Computed values

Y2TiInN (space group P4/mmm, no. 123) by r²SCAN -> DOS within ~0.4 eV of EF 0.405 states/eV per atom, degree of spin polarisation around EF 11.22 %, largest atomic spin magnetic moment 0.957 Bohr magnetons
TaW2MoSe8 (space group P-6m2, no. 187), neutral missing W atom (VW), supercell of 36 atoms by HSE -> DOS within ~0.4 eV of EF 0.340 states/eV per atom